Q: What does GGA-PBEsol give for a neutral Cd vacancy (site 3 of 4) in Mg2Cd4ZnSe7 (space group R3m) (42-atom cell, from the pure elements) (remark: doubtful)?
A: The formation energy E_f is 3.31 eV.

Q: What does r²SCAN+rVV10 give for C_i (q = 0) in cubic ScVFe4 (space group #216) (24-atom cell, from the pure elements) (remark: doubtful)?
A: The formation energy E_f is 0.70 eV.

Task: estimate the GGA-PBEsol result for Mn_Ni (q = 0) in rhombohedral Mn3Fe3Ni (space group #160) (28-atom cell, from the pure elements) (remark: doubtful).
Answer: formation energy E_f 0.01 eV

Task: estimate the SevenNet-l3i5 (machine-learned potential) result for Hf_Zr (q = 0) in orthorhombic ordered HfZr0.5Ti0.5N (space group #38) (24-atom cell, from the pure elements).
Answer: formation energy E_f -0.01 eV

Q: What does GGA-PBEsol give for Cu_S (q = 0) in triclinic Cu2ZrSSeTe (space group #2) (24-atom cell, from the pure elements) (remark: doubtful)?
A: The formation energy E_f is 4.09 eV.

Task: estimate the rev-vdW-DF2 result for V_Pb (q = 0) in hexagonal Zr5Pb3Te (space group #193) (36-atom cell, from the pure elements) (remark: doubtful: it includes the strain energy of another functional's geometry).
Answer: formation energy E_f 3.13 eV

Task: estimate the r²SCAN+SOC result for V_Pt (q = 0) (site 1 of 5) in monoclinic Pt5Ni3Si8 (space group #6) (32-atom cell, from the pure elements) (remark: doubtful: it includes the strain energy of another functional's geometry).
Answer: formation energy E_f 1.96 eV

Task: estimate the OFR2 result for a neutral C vacancy in C2BiO3 (space group C2/m) (36-atom cell, from the pure elements) (remark: doubtful: it includes the strain energy of another functional's geometry).
Answer: formation energy E_f 0.60 eV